{"compound": "Mg4La2IrRh", "space_group": "Amm2", "method": "r2SCAN+SOC", "near-Fermi-level density of states (DOS, window half-width ≈ 0.4 eV) [states/eV per atom]": 0.620}
{"compound": "Yb₃InC", "space_group": "Pm3̄m", "system": "substitutional Sn impurity at the In site, 1 in 8", "method": "rVV10", "near-Fermi-level density of states (DOS, window half-width ≈ 0.4 eV) [states/eV per atom]": 1.233}
{"compound": "ordered Mg₂.₅Zn₀.₅Ga₂", "space_group": "P4/mmm", "method": "r2SCAN meta-GGA", "near-Fermi-level density of states (DOS, window half-width ≈ 0.4 eV) [states/eV per atom]": 0.323}
{"compound": "MoSi2", "space_group": "Pnma", "method": "DFT-LDA", "near-Fermi-level density of states (DOS, window half-width ≈ 0.4 eV) [states/eV per atom]": 0.106}
{"compound": "Sc6Ag5Sn", "space_group": "Immm", "method": "vdW-DF2", "near-Fermi-level density of states (DOS, window half-width ≈ 0.4 eV) [states/eV per atom]": 1.123}
{"compound": "rutile ruthenium(IV) oxide", "system": "substitutional Re impurity at the Ru site, 1 in 8", "method": "HSE06 hybrid DFT", "remark": "doubtful: the cells may be in different spin or electronic states, so their differences needn't come from the stated change", "near-Fermi-level density of states (DOS, window half-width ≈ 0.4 eV) [states/eV per atom]": 0.117, "near-E_F spin polarization [%]": 53.67, "net magnetic moment of the simulation cell (spin only) [Bohr magnetons]": 0.825, "maximum atom-resolved spin moment [Bohr magnetons]": 1.208}
{"compound": "Ti₂NbMn₃", "space_group": "P4/mmm", "method": "GGA-PBEsol", "near-Fermi-level density of states (DOS, window half-width ≈ 0.4 eV) [states/eV per atom]": 0.965}
{"compound": "Au5CuBi", "space_group": "P4/mmm", "system": "Ge substituting for Bi, 1 in 4", "method": "GGA-PBEsol", "near-Fermi-level density of states (DOS, window half-width ≈ 0.4 eV) [states/eV per atom]": 0.354}